Computed values

Crystal & Symmetry & Method & Result \\
\hline
cubic AgMn7O12 & Im-3, #204 & r²SCAN+U & principal component of the electric field gradient at the silver site 0.00 ×10²¹ V/m²; principal component of the electric field gradient at the oxygen site -8.62 ×10²¹ V/m²; EFG asymmetry (O) 0.65; O NQCC (absolute value) 5.34 MHz; highest ν_NQR(O) 1.50 MHz \\
triclinic C8H8BiCl3N4 & P-1, #2 & r²SCAN+rVV10 & average Bader volume of Bi 20.1 Å^3; average Bader volume of C 9.8 Å^3; average Bader volume of N 14.4 Å^3; average Bader volume of H 6.0 Å^3; average Bader volume of Cl 33.1 Å^3 \\
Y6Ru5Ga & Immm & DFT (r2SCAN) & optical reflectivity R at 450 nm 38 %; optical reflectivity R at 550 nm 47 %; optical reflectivity R at 633 nm 55 %; optical reflectivity R at 650 nm 56 % \\
orthorhombic RbScP2S6 & Fdd2, #43 & r²SCAN+rVV10 & splitting of the top two valence bands 0.03 eV \\
Pd2ZrSn & P63/mmc & DFT (r2SCAN) & Drude plasma energy ħΩ_p 3.82 eV; root mean square (RMS) electron velocity on the Fermi surface 3.89 ×10⁵ m/s; ρλ 15.2 ×10⁻¹⁶ Ω m²; minimum plasma energy ħω_p 2.67 eV; max. plasma freq. 4.29 eV; resistivity–mean free path product along the best axis 13.3 ×10⁻¹⁶ Ω m² \\
monoclinic Tl3Y2CrSe6 & C2/m, #12 & r²SCAN+rVV10 & atomic volume 26.7 A^3/atom \\
C13H18O2S5 & C2/c & r²SCAN+rVV10 & electron effective mass m* 5.00 m_0 \\
monoclinic Ca2AcRuO6 & Pc, #7 & DFT (r2SCAN) & E_form -2.71 eV per atom \\
triclinic C12H12Br2CdN2O2 & P-1, #2 & r²SCAN+rVV10 & Br NQCC (absolute value) 134 MHz; highest ν_NQR(Br) 69.1 MHz \\
monoclinic Sr2TiS8O28 & P21/c, #14 & hybrid DFT (HSE06) & computed E_gap 3.53 eV \\
tetragonal Sc2CrInC & P4/mmm, #123 & DFT (r2SCAN) & number of 3d electrons per scandium atom in filled states 1.8; Sc 3d-band center vs. EF (occupied states) -2.10 eV; number of 3d electrons per chromium atom in filled states 4.9; Cr 3d-band center vs. EF (occupied states) -1.88 eV; number of 5s electrons per indium atom in filled states 1.2; In 5s-band center vs. EF (occupied states) -5.99 eV \\
orthorhombic La3RuSn2 & Pnma, #62 & DFT (r2SCAN) & principal component of the electric field gradient at the ruthenium site 12.0 ×10²¹ V/m²; EFG asymmetry (Ru) 0.86; Ru NQCC (absolute value) 134 MHz; highest ν_NQR(Ru) 36.2 MHz \\
triclinic ordered GeSe0.875S0.125 & P-1, #2 & r²SCAN+rVV10 & average Bader charge of Ge 0.70 e; average Bader charge of Se -0.68 e; average Bader charge of S -0.86 e \\
trigonal Mg2CoCl6 & P-31m, #162 & r²SCAN+U+rVV10 & E_above_hull 2 meV atom⁻¹; ρ 2.73 g/cm³ \\
orthorhombic S2I2O11 & Pna21, #33 & r²SCAN+rVV10 & electron effective mass along the c axis 1.8 m_0; electron effective mass me* along the b direction 1.9 m_0; electron mass parallel to the a-axis 25 m_0 \\
triclinic ordered Hf0.5Ti0.5O2 & P1, #1 & DFT (r2SCAN) & density of states effective mass for electrons 9.5 m_0; effective density of states in the conduction band at room temperature 7.3e+20 cm^-3; energy separation between the two lowest conduction bands 0.09 eV; effective mass of holes 4.6 m_0; mh* (DOS) 4.9 m_0; valence-band effective DOS at room temperature 2.7e+20 cm^-3 \\
tetragonal Ba8Bi4O17 & I4mm, #107 & DFT (r2SCAN) & average Bader volume of Ba 25.5 Å^3; average Bader volume of Bi 14.4 Å^3; average Bader volume of O 16.2 Å^3 \\
orthorhombic BaAgCd2 & Cmcm, #63 & DFT (r2SCAN) & Fermi-level density of states 0.43 per eV per atom \\
tetragonal NaLiIn2Te4 & I-4, #82 & r²SCAN+rVV10 & average Bader volume of Na 10.8 Å^3; average Bader volume of Li 4.2 Å^3; average Bader volume of In 24.8 Å^3; average Bader volume of Te 54.5 Å^3 \\
cubic Rb4PbU3S12 & Im-3m, #229 & r²SCAN+rVV10 shifted to the HSE06 gap & RI (long-wavelength limit) 3.11; ε_inf 9.66; real part of the complex refractive index at 589 nm 2.77; direct optical absorption onset E_onset at 1 μm⁻¹ 1.28 eV; computed absorption onset relative to the band gap 0.00 eV; direct optical absorption onset E_onset at 10 μm⁻¹ 1.36 eV \\
C11H15ClN2O3S & P-1 & r²SCAN+rVV10 & H–N nearest-neighbor distance 1.02 Å; C–H nearest-neighbor distance 1.08 Å; C–O nearest-neighbor distance 1.23 Å; C–N nearest-neighbor distance 1.36 Å; C–C nearest-neighbor distance 1.38 Å; O–S nearest-neighbor distance 1.45 Å \\
hexagonal TbPdSb & P63/mmc, #194 & DFT (r2SCAN) & average Bader charge of Tb 1.67 e; average Bader charge of Pd -0.90 e; average Bader charge of Sb -0.77 e \\
tetragonal Co3Ir & I4/mmm, #139 & DFT (r2SCAN) & atomic volume 12.0 A^3/atom \\
tetragonal Mg3Si2 & P4/mbm, #127 & DFT (r2SCAN) & free-carrier plasma energy without interband screening 5.58 eV; smallest principal value of unscreened ħω_p 4.50 eV; lowest plasmon frequency 2.01 eV; width of the transparent window on the high-energy side of the plasmon 0.00 eV; solar absorptance αs (opaque) 39 %; visible transmittance T_vis at a film thickness of 10 nm 17 % \\
LiCdNp2O8 & C2/m & DFT (r2SCAN) & Np local moment 0.46 μB \\
monoclinic K2LiIn3I6 & C2/m, #12 & r²SCAN+rVV10 & atomic volume 39.3 A^3/atom \\
triclinic CaCr2F12 & P-1, #2 & r²SCAN + spin-orbit coupling & orbital moment per Cr atom for M ∥ [1 −0.17 −0.09] -0.007 μB; orbital moment μL of Cr with magnetisation parallel to [2 −3 3] -0.033 μB \\
hexagonal TiCrAs & P-62m, #189 & DFT (r2SCAN) & PDOS(EF) of titanium 3d orbitals per eV per atom of Ti 0.85; PDOS(EF) of chromium 3d orbitals per eV per atom of Cr 0.94; PDOS(EF) of arsenic 4s orbitals per eV per atom of As 0.028; PDOS(EF) of arsenic 4p orbitals per eV per atom of As 0.12 \\
cubic Sr3Pd4In4 & I-43m, #217 & DFT (r2SCAN) & average Bader charge of Sr 1.37 e; average Bader charge of Pd -0.90 e; average Bader charge of In -0.13 e \\
Pt2GaGe & P21/m & DFT (r2SCAN) & E_form -0.61 eV per atom \\
LiGaPo2 & I-42d & r²SCAN+rVV10 & hole eff. mass (ab plane) 0.57 m_0; c-axis hole mass mh,c 0.28 m_0 \\
Ca12Bi4N3Se & Im-3m & r²SCAN+rVV10 & average Bader volume of Ca 15.0 Å^3; average Bader volume of Bi 57.3 Å^3; average Bader volume of N 20.4 Å^3; average Bader volume of Se 32.4 Å^3 \\